Computed values

Mg3Rh4Ga in #166
functional: DFT-r2SCAN
mean Bader effective charge Q_B of Mg: 1.59 e
mean Bader effective charge Q_B of Rh: -1.31 e
mean Bader effective charge Q_B of Ga: 0.46 e

SrCu4Al6 in #187
functional: DFT-r2SCAN
mean Bader effective charge Q_B of Sr: 1.28 e
mean Bader effective charge Q_B of Cu: -2.05 e
mean Bader effective charge Q_B of Al: 1.15 e

CaIr in #194
functional: DFT-r2SCAN
mean Bader effective charge Q_B of Ca: 1.38 e
mean Bader effective charge Q_B of Ir: -1.38 e

LaNiSb in #186
functional: DFT-r2SCAN
mean Bader effective charge Q_B of La: 1.54 e
mean Bader effective charge Q_B of Ni: -0.55 e
mean Bader effective charge Q_B of Sb: -1.00 e

V3Ir2Pt in P4/mmm
functional: DFT-r2SCAN
mean Bader effective charge Q_B of V: 1.16 e
mean Bader effective charge Q_B of Ir: -1.19 e
mean Bader effective charge Q_B of Pt: -1.10 e

Ce3HfO7 in Cmcm
functional: r2SCAN+U
mean Bader effective charge Q_B of Ce: 2.26 e
mean Bader effective charge Q_B of Hf: 2.70 e
mean Bader effective charge Q_B of O: -1.36 e

Ca3NiP2 in #62
functional: DFT-r2SCAN
mean Bader effective charge Q_B of Ca: 1.36 e
mean Bader effective charge Q_B of Ni: -0.48 e
mean Bader effective charge Q_B of P: -1.80 e

Nb2Au in #129
functional: DFT-r2SCAN
mean Bader effective charge Q_B of Nb: 0.41 e
mean Bader effective charge Q_B of Au: -0.83 e

RhPd12Cu3 in #123
functional: DFT-r2SCAN
mean Bader effective charge Q_B of Rh: 0.14 e
mean Bader effective charge Q_B of Pd: -0.09 e
mean Bader effective charge Q_B of Cu: 0.30 e

Ga4Al3 in #12
functional: DFT-r2SCAN
mean Bader effective charge Q_B of Ga: -0.46 e
mean Bader effective charge Q_B of Al: 0.61 e

Y2PdGa7 in #99
functional: DFT-r2SCAN
mean Bader effective charge Q_B of Y: 1.69 e
mean Bader effective charge Q_B of Pd: -1.23 e
mean Bader effective charge Q_B of Ga: -0.31 e

Sr2Ag2BiSb in P-6m2
functional: r2SCAN+rVV10
mean Bader effective charge Q_B of Sr: 1.43 e
mean Bader effective charge Q_B of Ag: -0.39 e
mean Bader effective charge Q_B of Bi: -1.00 e
mean Bader effective charge Q_B of Sb: -1.08 e

CoAlPaO6 in P312
functional: r2SCAN+U
mean Bader effective charge Q_B of Co: 1.72 e
mean Bader effective charge Q_B of Al: 2.59 e
mean Bader effective charge Q_B of Pa: 3.09 e
mean Bader effective charge Q_B of O: -1.23 e

C18H24CuN6O6 in P-1
functional: r2SCAN+rVV10
mean Bader effective charge Q_B of N: -1.33 e
mean Bader effective charge Q_B of H: 0.23 e
mean Bader effective charge Q_B of Cu: 1.08 e
mean Bader effective charge Q_B of C: 0.49 e
mean Bader effective charge Q_B of O: -1.27 e

FeTiF6 in #5
functional: r2SCAN+U
mean Bader effective charge Q_B of Fe: 1.67 e
mean Bader effective charge Q_B of Ti: 2.60 e
mean Bader effective charge Q_B of F: -0.71 e

MgHf2Ir2 in #127
functional: DFT-r2SCAN
mean Bader effective charge Q_B of Mg: 1.45 e
mean Bader effective charge Q_B of Hf: 1.67 e
mean Bader effective charge Q_B of Ir: -2.40 e

CuHf4S8 in F-43m
functional: DFT-r2SCAN
mean Bader effective charge Q_B of Cu: 0.61 e
mean Bader effective charge Q_B of Hf: 2.18 e
mean Bader effective charge Q_B of S: -1.17 e

C10H12O3 in #2
functional: r2SCAN+rVV10
mean Bader effective charge Q_B of C: 0.25 e
mean Bader effective charge Q_B of H: 0.10 e
mean Bader effective charge Q_B of O: -1.22 e

Sc4SnAsTe2 in #10
functional: DFT-r2SCAN
mean Bader effective charge Q_B of Sc: 1.58 e
mean Bader effective charge Q_B of Sn: -1.77 e
mean Bader effective charge Q_B of As: -1.85 e
mean Bader effective charge Q_B of Te: -1.35 e

La3ScSe4 in Cmmm
functional: r2SCAN+rVV10
mean Bader effective charge Q_B of La: 1.50 e
mean Bader effective charge Q_B of Sc: 1.62 e
mean Bader effective charge Q_B of Se: -1.53 e

Mg2Pd4Au3 in #12
functional: DFT-r2SCAN
mean Bader effective charge Q_B of Mg: 1.63 e
mean Bader effective charge Q_B of Pd: -0.41 e
mean Bader effective charge Q_B of Au: -0.54 e

Ca2ScZrSb4 in #10
functional: r2SCAN+rVV10
mean Bader effective charge Q_B of Ca: 1.40 e
mean Bader effective charge Q_B of Sc: 1.58 e
mean Bader effective charge Q_B of Zr: 1.62 e
mean Bader effective charge Q_B of Sb: -1.50 e

AlSb2S4Cl in #12
functional: r2SCAN+rVV10
mean Bader effective charge Q_B of Al: 2.37 e
mean Bader effective charge Q_B of Sb: 1.30 e
mean Bader effective charge Q_B of S: -1.03 e
mean Bader effective charge Q_B of Cl: -0.84 e

CrMn2B6 in Immm
functional: DFT-r2SCAN
mean Bader effective charge Q_B of Cr: 0.94 e
mean Bader effective charge Q_B of Mn: 0.52 e
mean Bader effective charge Q_B of B: -0.33 e